Simulation summary

Q: What does r2SCAN+rVV10 give for HfPtS₄ [P2/m] ((100) in-plane biaxial strain of -2.4%)?
A: The mean electron mass is 0.43 electron masses.

Q: What does GGA-PBEsol give for silver tetrathiophosphate [Pmn2₁]?
A: The mean electron mass is 0.19 electron masses.